We ran BEEF-vdW on a Cd dopant on a Pd site in TiPdAu6 (C2/m, No. 12) (1 of 4 replaced) (remark: doubtful: it includes the strain energy of another functional's geometry) and found that its energy of substitution is -0.15 eV. We ran DFT-HSE06 on SrIrZn2 (R-3m, No. 166) and found that its calculated E_gap is 0.00 eV. We ran DFT-PBEsol on half-Heusler NaCdAs (110) (t_film = 13.8 Å) and found that its IP is 3.59 eV. When Na7Ag5Sb4O16 (P2, No. 3) is calculated with DFT-HSE06 (remark: doubtful: the cell and its end members may not have kept one structure), the E_mix (ref. Ag3SbO4 and Na3SbO4, both P4122) is -14.48 meV/atom.